First-principles data

1. low-density amorphous InGaZnO₄ (5.53 g/cm³), O atom (bonded to 1 In, 1 Ga and 1 Zn at 1.83 to 2.06 Å), defect-free quenched configuration #7: r2SCAN with semicore states (remark: such values missed their lab check; a learned potential made the glass) quadrupole coupling C_Q of ¹⁷O 4.68 MHz
2. gaseous PH2(NHtBu), name: (tert-butylamino)phosphine: binary-encounter-Bethe (BEB) theory on Hartree-Fock orbitals with an ωB97M-V threshold (remark: not checked against measurements) total electron-impact ionization cross section at 70 eV 16.9 Å², total electron-impact ionization cross section at 100 eV 16.3 Å², total electron-impact ionization cross section at 200 eV 12.8 Å², total electron-impact ionization cross section at 500 eV 7.43 Å², total electron-impact ionization cross section at 1000 eV 4.48 Å²
3. gas-phase dissociative electron attachment e⁻ + NMe3 → CH2NMe2⁻ + H, parent molecule: trimethylamine: ωB97M-V//ωB97X-D3(BJ) (remark: not checked against measurements) thermochemical threshold energy at 0 K 4.19 eV
4. CO₂ adsorbate on Mo₅Si₃(110), Si-terminated: rev-vdW-DF2 (remark: this method missed its lab check on binding energies) harmonic free energy of adsorption at 10 Pa (200 °C) 0.54 eV, harmonic free energy of adsorption at 10 Pa (300 °C) 0.78 eV, harmonic free energy of adsorption at 10 Pa (400 °C) 1.02 eV